compound; symmetry; system; method; remark; result
amorphous 4:1:1 indium-gallium-zinc oxide; -; "In atom (bonded to 5 O; to 6 O without the defect; 2.64 Å from the defect) at interstitial H (charge -1; as H on metal; nearest metals In at 1.8 Å, Zn at 2.0 Å, In at 2.6 Å, Ga at 3.0 Å and Ga at 3.2 Å)"; r2SCAN; "such values missed their lab check, which had only other elements; a learned potential made the glass; usually not the lowest form at this charge"; "quadrupole coupling C_Q of ¹¹⁵In 332 MHz; field-gradient asymmetry η 0.32"
Mo(110) + 0.5 ML O (3-fold hollow, 2×1); -; one impact of a neutral 35 eV Ar atom, normally incident, offset 0.1 Å from the centre of the widest interatomic gap at the top, straight-line path 1.57 Å from one Mo 0.1 Å below the top and 1.60 Å from a second Mo 0.1 Å below the top, Ts = 0 K, depth positive into the host from its highest atom, negative above; r2SCAN molecular dynamics; one trajectory, not a mean; "depth of the projectile (at 36.5 fs) 0.02 Å; depth of the projectile (at 51.4 fs) 0.64 Å; depth of the projectile (at 74.4 fs) 0.11 Å; depth of the projectile (at 104.3 fs) -1.10 Å; depth of the projectile (at 132.5 fs) -2.38 Å; depth of the projectile (at 159.8 fs) -3.65 Å"
amorphous 1:2:1 indium-gallium-zinc oxide; -; "In atom (neighbours O at 2.08, 2.16, 2.21, 2.25 and 2.33 Å; nearest metal Zn at 2.99 Å; 2.83 Å from the defect) at interstitial H (charge +1; as a hydroxyl; nearest metals Ga at 2.5 Å, Zn at 2.5 Å, Zn at 2.6 Å, In at 2.8 Å and Ga at 3.0 Å)"; r2SCAN ΔSCF; "not checked against measurements; a learned potential made the glass; without the cell's charged background, about 0.2 eV higher per unit of positive charge"; core-level In 3d binding-energy shift (relative to its element's mean in the defect-free film) 0.99 eV
gaseous GeMe2Cl2; -; name: dichlorodimethylgermane; G0W0@ωB97X-D3(BJ)//ωB97X-D3(BJ); -; "binding energy of occupied level 1 (counted from the highest, with levels of like energy grouped) 11.0 eV; binding energy of occupied level 2 (counted from the highest, with levels of like energy grouped) 11.4 eV; binding energy of occupied level 3 (counted from the highest, with levels of like energy grouped) 11.7 eV; binding energy of occupied level 4 (counted from the highest, with levels of like energy grouped) 12.9 eV; binding energy of occupied level 5 (counted from the highest, with levels of like energy grouped) 13.1 eV; binding energy of occupied level 6 (counted from the highest, with levels of like energy grouped) 14.9 eV"
hafnon (HfSiO4); -; substitutional vanadium impurity at the silicon site; r2SCAN; -; "Bader charge of the V atom (defect charge +1) 2.28 e; Bader charge of the V atom (defect charge 0) 2.10 e; Bader charge of the V atom (defect charge -1) 1.85 e; Bader charge of the V atom (defect charge -2) 1.51 e"
β-Ga2O3; -; substitutional zirconium impurity at the gallium site neighboring a vacant gallium site (Zr_Ga–Va_Ga), 4-fold O-coordinated Ga site (mean distance 1.84 Å) and 4-fold O-coordinated Ga site (mean distance 1.84 Å), total magnetic moment 1 μB for q = -1 and 0 μB for q = -2, metastable configuration for q = -1; HSE06; "it has rearranged away from the named sites; one charge is never the lowest (negative U); such energies were too low in their lab check"; "vertical emission energy if radiative (electron capture at charge -1) 1.37 eV; vertical photoionization energy (electron release from charge -2) 3.81 eV"
borophosphosilicate glass (Si28B6P4O75, B:P:Si = 3:2:14); -; reaction P=O + H2 → P(H)-OH of one molecule with one P=O bond, at one 1.46 Å bond picked for a low transition state, with the attacked P bonded to O at 1.46, O at 1.55, O at 1.57 and O at 1.57 Å, and the double bond's O to 1 P; r2SCAN+rVV10; "this method missed its lab check on reaction energies; the glass is a bond-switching model"; reaction energy (from the free gas and the empty glass, negative if favourable) 1.03 eV
hydroxylated bixbyite In2O3(111) surface with 3.4 bridging OH groups per nm²; -; "Ga atom (in C2H6Ga; bonded to 2 C, and to 2 O of the surface) of the adsorbed product of the step O-H* + GaMe3 → O-GaMe2* + CH4, surface coverage 0.56 nm⁻²"; HSE06 ΔSCF on r2SCAN+rVV10 geometries; "not checked against measurements; the product may have lower forms"; core-level Ga 2p3/2 binding-energy shift (relative to Ga bonded to 3 C in gaseous GaMe3) -2.08 eV
amorphous Ga-Zn-O with Ga:Zn = 1:5; -; "O atom (bonded to 1 Ga and 3 Zn; 3.75 Å from the defect) at interstitial H (charge -1; as a hydroxyl; nearest metals Zn at 2.3 Å, Zn at 2.3 Å, Zn at 2.4 Å, Zn at 2.4 Å and Zn at 2.5 Å)"; r2SCAN; "such values missed their lab check; a learned potential made the glass; it may ionize in a larger cell; metals trap two of the electrons, and in HSE06 such forms are almost never as stable as charge +1; includes a lasting rearrangement of the glass"; "quadrupole coupling C_Q of ¹⁷O 2.88 MHz; field-gradient asymmetry η 0.42"
the reaction SiClF* → SiCl* + F* on Si-terminated HfSi(210) (axes b < c < a); -; -; rev-vdW-DF2; this method missed its lab check; activation barrier from the adsorbed reactant 0.39 eV
α-cristobalite SiO2(101) with 4.9 single silanols per nm²; -; "band of the bend of CH bonded to two C and Ir (mixed with the C-C stretch of CH bonded to two C and Ir; scissor of CH2 bonded to two C; the highest in wavenumber of 8 such; one mode per cell) at the reacting site after the step O-H* + Ir(EtCp)(cod) → O-Ir(cod)* + EtCpH (cod = 1,5-cyclooctadiene), 1.6 nm² cell"; PBEsol; "such values missed their lab check in r2SCAN+rVV10; another conformer than in r2SCAN+rVV10; the product may have lower forms"; harmonic wavenumber 1440 cm-1
HfZrO4; Pc; C on O's site next to Ga on Hf's site, polar orthorhombic phase, Hf and Zr in alternate (001) planes, charge +3, at a 3-fold site of O, C1 symmetry, local vibrational mode: the highest of 4; r2SCAN; the structure may be metastable in r2SCAN; "share of the mode's kinetic energy (on the defect's C) 0.76; share of the mode's kinetic energy (on an O 1.40 Å from the defect's C) 0.10; share of the mode's kinetic energy (on an O 1.43 Å from the defect's C) 0.07; share of the mode's kinetic energy (on an O 1.44 Å from the defect's C) 0.04"